Calculated properties

gaseous LaCl3(py), name: trichloro(pyridine)lanthanum
functional: ωB97X-D3(BJ)
maximum Cl-La-N angle: 102 °